trigonal WNb<sub>2</sub>S<sub>2</sub>Se<sub>2</sub>Te<sub>2</sub> (space group P3m1)
functional: rVV10
DOS within ~0.4 eV of E<sub>F</sub>: 0.637 states/eV per atom

monoclinic MgAgZn<sub>2</sub>Se<sub>4</sub> (space group C2)
functional: GGA-PBEsol
DOS within ~0.4 eV of E<sub>F</sub>: 0.558 states/eV per atom
total energy with respect to the I-42m-ordered phase: -0.806 meV per atom

orthorhombic NbCo<sub>6</sub>Ti<sub>5</sub> (space group Cmmm)
functional: mBEEF
remark: doubtful: the average over energy may be far from the value at the Fermi level itself, and can even change the other way
DOS within ~0.4 eV of E<sub>F</sub>: 0.666 states/eV per atom

tetragonal LaY<sub>3</sub>Ag<sub>4</sub>O<sub>4</sub> (space group I4mm), +1% biaxial strain parallel to (100)
functional: GGA-PBEsol
DOS within ~0.4 eV of E<sub>F</sub>: 0.232 states/eV per atom
strain energy: 1.741 meV per atom
mean in-plane stress (negative in compression): 1.596 GPa

tetragonal Cr<sub>3</sub>Pt<sub>12</sub>Al (space group P4/mmm)
functional: HSE
DOS within ~0.4 eV of E<sub>F</sub>: 0.620 states/eV per atom
spin polarization around the Fermi energy: 31.40 %
highest spin magnetic moment among all atomic sites: 3.382 μB

monoclinic Ta<sub>4</sub>RuCo<sub>7</sub> (space group P2/m), +1.2% biaxial strain parallel to (001)
functional: GAM
DOS within ~0.4 eV of E<sub>F</sub>: 1.399 states/eV per atom
spin polarization around the Fermi energy: -22.91 %
highest spin magnetic moment among all atomic sites: 1.353 μB

monoclinic In<sub>2</sub>Al<sub>4</sub>N<sub>3</sub>As<sub>3</sub> (space group Cm)
functional: TASK
DOS within ~0.4 eV of E<sub>F</sub>: 0.034 states/eV per atom

CeFe₂Mg₃ (space group P6/mmm, No. 191)
functional: r²SCAN
DOS within ~0.4 eV of E<sub>F</sub>: 1.256 states/eV per atom
spin polarization around the Fermi energy: 31.32 %
highest spin magnetic moment among all atomic sites: 3.092 μB

tetragonal Cr<sub>2</sub>NiAg (space group P4/mmm), fixed Cr<sub>2</sub>NiCu cell
functional: HSE03
DOS within ~0.4 eV of E<sub>F</sub>: 0.747 states/eV per atom
highest spin magnetic moment among all atomic sites: 3.165 μB

orthorhombic Ga<sub>2</sub>In<sub>2</sub>B<sub>2</sub>AsSb<sub>5</sub> (space group Pmm2), at p = 3 GPa
functional: LDA
DOS within ~0.4 eV of E<sub>F</sub>: 0.055 states/eV per atom

monoclinic Pt<sub>3</sub>TiTeSe<sub>7</sub> (space group Cm)
functional: rev-vdW-DF2
DOS within ~0.4 eV of E<sub>F</sub>: 0.311 states/eV per atom

monoclinic Au<sub>7</sub>In<sub>2</sub>Ga<sub>2</sub> (space group C2/m), at p = 15 GPa
functional: SOGGA
DOS within ~0.4 eV of E<sub>F</sub>: 0.277 states/eV per atom

rhombohedral Ta<sub>3</sub>Nb<sub>4</sub>C<sub>2</sub>N<sub>5</sub> (space group R3m), at p = 4 GPa
functional: TASK
DOS within ~0.4 eV of E<sub>F</sub>: 0.342 states/eV per atom

hexagonal La<sub>2</sub>Cr<sub>3</sub>Si (space group P6<sub>3</sub>/mmc)
functional: HSE
DOS within ~0.4 eV of E<sub>F</sub>: 0.805 states/eV per atom

Mo2Ti2S3Te5 (space group P3m1)
functional: r²SCAN+rVV10
DOS within ~0.4 eV of E<sub>F</sub>: 0.376 states/eV per atom

trigonal Hf<sub>4</sub>S<sub>5</sub>Te<sub>3</sub> (space group P3m1)
functional: HSE06+D3(BJ)
DOS within ~0.4 eV of E<sub>F</sub>: 0.179 states/eV per atom

orthorhombic Ti<sub>5</sub>Ru<sub>6</sub> (space group Immm), -1% biaxial strain parallel to (100)
functional: v2-sregTM
DOS within ~0.4 eV of E<sub>F</sub>: 0.686 states/eV per atom

orthorhombic LuCoAl<sub>4</sub> (space group Cmcm)
functional: PBEsol+SOC
DOS within ~0.4 eV of E<sub>F</sub>: 0.382 states/eV per atom

cubic Bi<sub>2</sub>Ir<sub>2</sub>O<sub>7</sub> (space group Fd-3m), -1.5% biaxial strain parallel to (111)
functional: LDA
DOS within ~0.4 eV of E<sub>F</sub>: 0.336 states/eV per atom

orthorhombic TiSn<sub>2</sub> (space group Fddd)
functional: r²SCAN
DOS within ~0.4 eV of E<sub>F</sub>: 0.665 states/eV per atom
Voigt–Reuss–Hill shear modulus: 37.21 GPa
isotropic Young's modulus in the Voigt–Reuss–Hill (VRH) scheme: 95.05 GPa
Poisson's ratio (Voigt–Reuss–Hill average): 0.277
aggregate compressional wave velocity V<sub>P</sub>: 4.141 km s⁻¹
isotropic aggregate V<sub>S</sub>: 2.299 km s⁻¹

cubic TaFe<sub>3</sub> (space group Fm-3m)
functional: GGA-PBEsol
DOS within ~0.4 eV of E<sub>F</sub>: 0.629 states/eV per atom
spin polarization around the Fermi energy: -3.78 %
Voigt–Reuss–Hill shear modulus: 94.30 GPa
isotropic Young's modulus in the Voigt–Reuss–Hill (VRH) scheme: 250.1 GPa
maximum phonon frequency at Γ (simulation cell): 278.2 cm⁻¹
highest spin magnetic moment among all atomic sites: 2.592 μB

Nb3Mo2Ru (space group Cmmm), +1.5% biaxial strain in the (001) plane, other dimensions held
functional: GGA-PBEsol
DOS within ~0.4 eV of E<sub>F</sub>: 0.602 states/eV per atom
strain energy: 11.53 meV per atom
mean in-plane stress (negative in compression): 8.043 GPa

cubic MgNi<sub>2</sub>Ga (space group Pm-3m)
functional: r²SCAN
DOS within ~0.4 eV of E<sub>F</sub>: 0.531 states/eV per atom

monoclinic Ti<sub>6</sub>C<sub>3</sub>N<sub>2</sub> (space group C2/m), -1% biaxial strain parallel to (010)
functional: r²SCAN
DOS within ~0.4 eV of E<sub>F</sub>: 0.343 states/eV per atom
strain energy: 3.611 meV per atom
mean in-plane stress (negative in compression): -5.256 GPa

Nb11Mo (space group Immm)
functional: HSE
DOS within ~0.4 eV of E<sub>F</sub>: 1.024 states/eV per atom

ZrVO4 (space group P2/c), no spin
functional: GGA-PBEsol
DOS within ~0.4 eV of E<sub>F</sub>: 0.650 states/eV per atom
ΔE with respect to the FM-initialized state: 175.8 meV per V atom

trigonal Ru<sub>3</sub>Ag<sub>2</sub>Co<sub>7</sub> (space group P3m1)
functional: r²SCAN-L
DOS within ~0.4 eV of E<sub>F</sub>: 0.945 states/eV per atom
spin polarization around the Fermi energy: -33.32 %
highest spin magnetic moment among all atomic sites: 1.755 μB

hexagonal Ta<sub>2</sub>WZrSe<sub>8</sub> (space group P-6m2)
functional: r²SCAN+D3(BJ)
DOS within ~0.4 eV of E<sub>F</sub>: 0.399 states/eV per atom

tetragonal Ba<sub>2</sub>Mg<sub>4</sub>Ni<sub>2</sub>ZnCd (space group P4mm), fixed Ba<sub>2</sub>Mg<sub>4</sub>Au<sub>2</sub>ZnCd cell
functional: AM05
remark: doubtful
DOS within ~0.4 eV of E<sub>F</sub>: 0.706 states/eV per atom

hexagonal Zr<sub>5</sub>As<sub>4</sub> (space group P6<sub>3</sub>/mcm)
functional: optB88-vdW
DOS within ~0.4 eV of E<sub>F</sub>: 0.562 states/eV per atom

Nb4Mo2Co7 (space group R3m)
functional: GGA-PBEsol
DOS within ~0.4 eV of E<sub>F</sub>: 1.250 states/eV per atom
spin polarization around the Fermi energy: -3.21 %
highest spin magnetic moment among all atomic sites: 0.717 μB

rhombohedral Cu<sub>7</sub>S<sub>5</sub>SeTe (space group R3m), at p = 12 GPa
functional: GGA-PBEsol
DOS within ~0.4 eV of E<sub>F</sub>: 0.587 states/eV per atom